{"compound": "the gas-phase ion-pair formation e⁻ + InMe(NiPr2) → InMe⁻ + NiPr2⁺ (rearranged) + e⁻", "method": "PBE0-D3(BJ)//ωB97X-D3(BJ)", "remark": "not checked against measurements", "thermochemical threshold energy at 0 K [eV]": 5.95}
{"compound": "O-covered Mo(110) (0.50 ML, threefold sites, 2×1)", "system": "C atom (bonded to H, C and S; one of 2 alike) of intact adsorbed thiophene, coverage 0.89 per nm²", "method": "r2SCAN ΔSCF on r2SCAN+rVV10 geometries", "remark": "its lab check passed, but had no case like this", "core-level C 1s binding energy (from the Fermi level, calibrated to one measured line) [eV]": 284.49}
{"compound": "beta-Si3N4 (0001) (clean surface)", "system": "surface Si atom (bonded to 3 N, and to Cl of the adsorbate; 0.2 Å below the adsorbate-free surface's top heavy atom) beside reacted SiH2Cl2 (split into ClH2Si (on N and Si) and Cl (on Si)), coverage 0.67 per nm²", "method": "r2SCAN on r2SCAN+rVV10 geometries", "remark": "the surface is metastable, as it has a lower form; other products may be lower", "Bader charge of Si (ground state) [e]": 3.04, "Bader charge of Si (with the core hole, counting its charge) [e]": 2.85}
{"compound": "a-InGaZnO4 (6.9 OH/nm²)", "system": "HfCl4 adsorbed on a full inhibitor layer of (dimethylamino)trimethylsilane (bound by SiMe3(NMe2) + H* → SiC3H9* + C2H7N; 3.4 per nm²), 1.16 nm² cell, gas at 10 Pa", "method": "transition-state theory on r2SCAN+rVV10", "remark": "not checked against measurements; one patch of a glass that a learned potential made; the slab has a lower form; with estimated vibrations", "log10 of the equilibrium fractional coverage by the intact molecule, ignoring reactions (250 °C)": -9.8}
{"compound": "gas-phase dissociative electron attachment e⁻ + SH(OEt) → SH + OEt⁻", "method": "PBE0-D3(BJ)//ωB97X-D3(BJ)", "remark": "not checked against measurements", "thermochemical threshold energy at 0 K [eV]": 0.93}
{"compound": "dissociation of adsorbed COOH into adsorbed CO2 and H on Mo/N-terminated β-Mo2N(001)", "method": "rev-vdW-DF2", "remark": "this method missed its lab check", "activation barrier from the adsorbed reactant [eV]": 0.82}
{"compound": "clean (101) face of TiO2 in the anatase structure", "system": "surface O atom (bonded to 3 Ti; 2.4 Å below the surface's top heavy atom; one of 6 alike)", "method": "r2SCAN on r2SCAN+rVV10 geometries", "Bader charge of O (ground state) [e]": -1.13, "Bader charge of O (with the core hole, counting its charge) [e]": -0.73}
{"compound": "amorphous indium gallium oxide with an atomic In:Ga ratio of 1:5", "system": "O atom (bonded to 2 In and 2 Ga; 3.90 Å from the defect) at interstitial H (charge +1; as a hydroxyl; nearest metals In at 2.4 Å, Ga at 2.5 Å, In at 2.6 Å, Ga at 3.0 Å and Ga at 3.4 Å)", "method": "HSE06 on r2SCAN geometries", "remark": "such values missed their lab check; a learned potential made the glass", "quadrupole coupling C_Q of ¹⁷O [MHz]": 2.81}
{"compound": "an isolated pair of neutral Tc and Hf atoms", "system": "lowest electronic state found, spin-unrestricted", "method": "scalar-relativistic MP2", "remark": "less sure, as one determinant describes the pair poorly; unlike r2SCAN's", "net number of unpaired spins (2 Å apart)": 3}
{"compound": "uncovered (0001) face of ruthenium", "system": "N atom (in N2; bonded to N) of reacted N2O (split into N2 (on Ru) and O (on Ru)), coverage 0.99 per nm²", "method": "PBEsol ΔSCF on r2SCAN+rVV10 geometries", "remark": "not checked against measurements; other products may be lower", "core-level N 1s binding-energy shift (relative to N bonded to N and O in gaseous N2O, after adding the adsorbate-free surface's work function) [eV]": -8.53}
{"compound": "gas-phase reaction WOCl4(OMe2) → WOCl4 + Me2O", "method": "PBE0-D3(BJ)", "W-O distance to the leaving ligand in the reactant [Å]": 2.441, "total Wiberg-Mayer bond order to the leaving ligand": 0.17, "relaxed force constant of the bond that breaks [N/m]": 44, "Bader charge on the leaving ligand in the reactant [e]": 0.04, "electronic dissociation energy to unrelaxed fragments [kJ/mol]": 89}
{"compound": "SiO2 (amorphous, dried, strained and exposed Si, free OH: 1.4/nm²)", "system": "O atom (in C4H8O; bonded to C, and to Si of the surface) of reacted butanal (inserted into a surface Si-O bond), coverage 0.69 per nm²", "method": "HSE06 ΔSCF on r2SCAN+rVV10 geometries", "remark": "not checked against measurements; one small patch, and a learned potential made the glass; the surface is metastable, as it has a lower form; other products may be lower", "core-level O 1s binding-energy shift (relative to O bonded to C in gaseous butanal) [eV]": -0.15}
{"compound": "the gas-phase ion-pair formation e⁻ + SnCl4(PH3) → SnCl4⁻ + PH3⁺ + e⁻", "method": "PBE0-D3(BJ)//ωB97X-D3(BJ)", "remark": "not checked against measurements", "thermochemical threshold energy at 0 K [eV]": 7.38}
{"compound": "wurtzite AlN co-doped with Mg (16.7% of cation sites) and Ta (8.33% of cation sites)", "system": "(0001) film at +2% biaxial strain, one quasi-random Al36Mg8Ta4N48 cell", "method": "r2SCAN+rVV10", "effective coordination number of N": 3.8, "mean bond length of N [Å]": 1.933}
{"compound": "diamond cubic Si", "space_group": "Fd-3m", "system": "interstitial Pt, charge +1, spin 1/2, about C2h symmetry, nucleus: Si with 4 Si at 2.35 to 2.37 Å, 3.75 Å from the atom with the most spin, mean of 4 alike", "method": "HSE06 hybrid DFT", "remark": "probably depends on the cell's size", "net spin on the atom (in its Voronoi cell) [electrons]": 0.011, "net s spin on the atom (in its PAW sphere) [electrons]": 0.001, "net p spin on the atom (in its PAW sphere) [electrons]": 0.005}
{"compound": "Ni(Me-amd)2 adsorbed on Ni(111)", "system": "Me-amd: N,N'-dimethylacetamidinate", "method": "optB88-vdW//rev-vdW-DF2", "remark": "the same calculation in rev-vdW-DF2 missed its lab check", "adsorption energy (negative if bound) [eV]": -3.37, "formation energy (against Ni(s), CH4(g), NH3(g) and H2(g)) [eV]": 6.84}
{"compound": "AlHI2(ads) on IrAl(110) with Al/Ir termination", "method": "rev-vdW-DF2", "remark": "this method missed its lab check on binding energies; a bond is so stretched that an adsorbate may be little more than its pieces; some starts fell apart, so it may be short-lived", "harmonic free energy of adsorption at 10 Pa (200 °C) [eV]": -1.95, "harmonic free energy of adsorption at 10 Pa (300 °C) [eV]": -1.68, "harmonic free energy of adsorption at 10 Pa (400 °C) [eV]": -1.42}
{"compound": "formation of AsH3 and GaCl(OH)2(H2O) from HCl and Ga(OH)2(AsH2)(H2O) in aqueous solution", "system": "undissociated molecules at 1 mol/L in pure water, no explicit solvent", "method": "DLPNO-CCSD(T)/CBS//B3LYP-D4 plus ωB97M-V/SMD solvation", "remark": "checked against only a few measurements", "Gibbs energy of reaction at 25 °C [kJ/mol]": -65.4}
{"compound": "amorphous In-Ga-Zn oxide (In:Ga:Zn = 1:1:2)", "system": "Zn atom (bonded to 4 O; 3.90 Å from the defect) at interstitial H (charge -1; as a hydroxyl; nearest metals Zn at 2.5 Å, Zn at 2.6 Å, Ga at 2.9 Å, In at 3.4 Å and Ga at 3.5 Å)", "method": "LAK on r2SCAN geometries", "remark": "such values missed their lab check; a learned potential made the glass; metals trap two of the electrons, and in HSE06 such forms are almost never as stable as charge +1", "quadrupole coupling C_Q of ⁶⁷Zn [MHz]": 23.7}
{"compound": "the gas-phase reaction GeMe2(OH)2 → GeMe2(OH) + OH", "method": "a collision-limit estimate on ωB97M(2)//PBE0-D3(BJ)", "remark": "not checked against measurements", "log10 of an upper bound on the high-pressure rate constant in s⁻¹ (200 °C)": -31.9, "log10 of an upper bound on the high-pressure rate constant in s⁻¹ (300 °C)": -23.1, "log10 of an upper bound on the high-pressure rate constant in s⁻¹ (400 °C)": -17.0}
{"compound": "sinoite (disilicon dinitride oxide)", "system": "B replacing Si (B_Si), charge +1, spin 1, about C1 symmetry, nucleus: Si with 1 O at 1.61 Å and 3 N at 1.70 to 1.82 Å, 3.4 Å from the atom with the most spin, mean of 2 alike", "method": "DD-PBE0 on HSE06 geometries", "net spin on the atom (in its Voronoi cell) [electrons]": -0.004}
{"compound": "gas-phase dissociation InMe(NEt2) → InMe + NEt2", "method": "B2GP-PLYP-D3(BJ)//ωB97X-D3(BJ)", "remark": "not checked against measurements", "bond dissociation energy at 0 K [eV]": 1.08}
{"compound": "boron nitride (BN)", "space_group": "F-43m", "system": "shear displacement of 1/6[11-2] across the (111) slip plane, in the glide set, with 2×10²⁰ free holes per cm³", "method": "HSE06 on r2SCAN geometries", "remark": "not checked against measurements", "unstable stacking fault energy (relaxed only along the normal) [mJ/m²]": 3554, "fault energy after the whole slip (relaxed only along the normal) [mJ/m²]": 207}
{"compound": "gaseous VCl3(NHMe)⁻", "system": "triplet, anion of: trichloro(methylamido)vanadium", "method": "ωB97X-D3(BJ)", "highest Hirshfeld spin population on one Cl atom": 0.07, "Hirshfeld spin population on the methylamido ligand": 0.02}
{"compound": "aqueous equilibrium [NbO(OH)4(H2O)]⁻ + C6H6O2 ⇌ [NbO(C6H4O2)(OH)2(H2O)]⁻ + 2 H2O", "system": "ligand, in any protonation state: catecholate", "method": "ωB97M-V/C-PCM//B3LYP-D4 with no outer waters", "remark": "not checked against measurements, and ωB97M-V/SMD's mean absolute error on binding constants is 8.1 log units", "log10 of the equilibrium constant at 25 °C": 10.1}
{"compound": "PO(ads) on Al3Sc(111) with Al/Sc termination", "method": "rev-vdW-DF2", "net Bader charge on the adsorbate [e]": -1.88, "work function change on adsorption (one adsorbate per 1.16 nm²) [eV]": 0.16, "highest harmonic wavenumber of the adsorbate [cm-1]": 540}
{"compound": "the aqueous cleavage of the Ga-O bond of Ga(OH)2(H2O)-OZn(OH)(H2O)2 (a cluster model of an oxide of In, Ga, Zn or Sn, such as IGZO or ITO) by H3PO4", "system": "3 further explicit waters, etchant at 1 mol/L, a path on which the metal first binds the new group", "method": "ωB97M-V/SMD//B3LYP-D4", "remark": "this method missed its lab check; includes the metal's uptake of water; the metal may hold too few waters; forms with a further bridge, which can be much lower, were left out", "Gibbs energy of the reactant complex relative to the separated reactants (25 °C) [kJ/mol]": -41.7, "Gibbs energy of the first transition state relative to the separated reactants (Ga-O forms, 25 °C) [kJ/mol]": -10.4, "Gibbs energy of the intermediate relative to the separated reactants (with the bond whole and a new group other than water on the metal, 25 °C) [kJ/mol]": -50.2, "Gibbs energy of the second transition state relative to the separated reactants (Ga-O breaks, 25 °C) [kJ/mol]": -5.0, "Gibbs energy of the product complex relative to the separated reactants (25 °C) [kJ/mol]": -46.8}
{"compound": "gaseous BiI2", "system": "name: bismuth diiodide", "method": "ωB97M-V//ωB97X-D3(BJ)", "remark": "not checked against measurements", "vertical ionization energy [eV]": 7.81, "adiabatic ionization energy [eV]": 7.84, "adiabatic electron affinity [eV]": 2.58}
{"compound": "ZB indium(III) arsenide", "method": "HSE06 hybrid DFT", "distance from In to As (the 4 nearest As) [Å]": 2.65, "stretching force constant between In and As (the 4 nearest As) [eV/Å²]": 5.3}
{"compound": "the reaction chain-C6* → 2 CCC* on Al/Rh-terminated RhAl(110)", "system": "chain-C6: a chain of bare carbon atoms", "method": "rev-vdW-DF2", "remark": "a much lower path may exist", "C-C distance in the transition state (breaking bond) [Å]": 2.38, "magnitude of the transition state's imaginary frequency (rigid slab) [cm-1]": 193, "net Bader charge on the adsorbate in the transition state [e]": -3.55, "zero-point correction to the forward barrier [eV]": -0.05}
{"compound": "the reaction C2H5* → C2H4* + H* on Al/Co-terminated CoAl(110)", "method": "optB88-vdW//rev-vdW-DF2", "remark": "the same calculation in rev-vdW-DF2 missed its lab check", "activation barrier from the adsorbed reactant [eV]": 0.28}
{"compound": "gas-phase TiBr4 + SiH2 → Ti(SiH2Br)Br3 insertion intermediate", "system": "singlet, with both the old and the new bonds, off the path", "method": "ωB97X-D3(BJ)", "entropy at 298 K and 1 bar relative to the separated reactants [J/(mol K)]": -150.9, "Ti-H distance (additional bond between the two reactants) [Å]": 1.96, "Ti-H Mayer bond order (additional bond between the two reactants)": 0.30, "total Hirshfeld charge on the first reactant's atoms [e]": -0.05}